Calculations on rhombohedral Al5Ga2P4As3 (space group R3m) with HSE06 yield a theoretical band gap of 1.92 eV.
Calculations on TiMoSe2Te2 (space group P3m1) with r²SCAN+rVV10 (remark: doubtful: the average over energy may be far from the value at the Fermi level itself, and can even change the other way) yield an average DOS within approximately ±0.2 eV of the Fermi level of 0.234 states/eV per atom.